compound & space group & system & theory & result & experimental value \\
\hline
NbAl2 & I4/mmm & on the lattice of MoAl2 & DFT-PBEsol & average nearest-neighbour interatomic distance 2.678 angstrom; mean distance between the niobium site and the 14 closest atoms 2.884 angstrom & - \\
Sc₂BiRuO₆ (scandium bismuth ruthenium oxide) & R3, No. 146 & - & DFT-PBEsol & magnetization M 0.10 Bohr magnetons per atom & - \\
InGaAlSb₃ (indium gallium aluminum antimonide) & P3m1, No. 156 & - & PET-MAD-S 1.6 (machine-learned potential) & c44 21.63 GPa; isotropic Poisson ratio (VRH) 0.276; empirical Vickers hardness estimate 3.681 GPa; speed of sound (longitudinal, polycrystalline) 3.918 km s⁻¹; speed of sound (shear waves, polycrystal) 2.179 km s⁻¹; elastic Debye temperature θD 229.8 K & - \\
Pt₈In₂Se (platinum indium selenide) & P4/mmm, No. 123 & - & PET-OMat-S (machine-learned potential) & formation energy from the elements -0.23 eV per atom & - \\
wurtzite CdSe & P63mc & -1.6% biaxial strain in the (0001) plane & DFT-PBEsol & lattice parameter a 4.239 angstrom; unit cell dimension c 7.134 angstrom; D_calc 5.725 g cm⁻³; average nearest-neighbour interatomic distance 2.620 angstrom; smallest first-neighbour distance of selenium 2.620 angstrom; d_max from Se to its first coordination shell 2.632 angstrom & unstrained CdSe (P63mc): a = 6.05 Å; unstrained CdSe (hexagonal, P63mc): density 5684 kg/m³ (single crystal, 298 K) \\
HgSiNP & P3m1 & +1.5% uniaxial strain along [11-20] & PET-OMat-S (machine-learned potential) & lowest zone-center optical phonon frequency (negative if imaginary) 68.28 cm⁻¹ & - \\
FeCoSi₄ (iron cobalt silicide) & R3̄m, No. 166 & uniaxial strain ∥ [11̄00]: -1.2% & vdW-DF & theoretical energy band gap 0.00 eV & - \\
ordered W₀.₅Mo₀.₅Ru₃ & P6̄m2, No. 187 & biaxially strained by +3% in the (0001) plane & DFT-PBE & theoretical energy band gap 0.00 eV & - \\